DFT results

[DFT-r2SCAN] Ba2N [R-3m], (10-11) surface, 16.8 Å film: work function = 2.04 eV